First-principles data

Formula; Space group; Method; Average C Bader charge [e]; Average H Bader charge [e]; Average O Bader charge [e]
monoclinic C10H20O2; P2_1, #4; r²SCAN+rVV10; 0.12; 0.06; -1.21